At the r2SCAN level, Ca6MnN5 (space group P63/mcm) (at 600 K) shows a lattice thermal conductivity (a) of 2.5 W/(m K), a lattice thermal conductivity (b) of 2.5 W/(m K) and a lattice thermal conductivity (c) of 2.8 W/(m K).
According to r2SCAN, La$_2$SiO$_5$ (lanthanum oxyorthosilicate) (space group #14) (at 600 K) has a lattice thermal conductivity of 1.9 W/(m K), an isotopically pure lattice thermal conductivity of 1.9 W/(m K), a lattice thermal conductivity in 100 nm grains of 1.6 W/(m K), a lattice thermal diffusivity of 0.72 mm²/s, an isochoric heat capacity of 2.57 MJ/(m³ K) and a heat capacity weighted anharmonic linewidth percent of frequency of 5.4.
At the r2SCAN level, beta-ZrSi (space group Cmcm) (at 600 K) (remark: metallic, and in good metals electrons carry most of the heat; by r2SCAN, their part is 55 W/(m K) at 300 K; the lattice part leaves out scattering by electrons, so may be too high) shows a lattice thermal conductivity (a) of 16 W/(m K), a lattice thermal conductivity (b) of 15 W/(m K) and a lattice thermal conductivity (c) of 19 W/(m K).
At the r2SCAN level, Ba$_3$ZnTiWO$_9$ (space group #186) (at 600 K) shows a lattice thermal conductivity of 1.5 W/(m K), an isotopically pure lattice thermal conductivity of 1.5 W/(m K), a lattice thermal conductivity in 100 nm grains of 1.4 W/(m K), a lattice thermal diffusivity of 0.54 mm²/s, an isochoric heat capacity of 2.81 MJ/(m³ K) and a heat capacity weighted anharmonic linewidth percent of frequency of 6.7.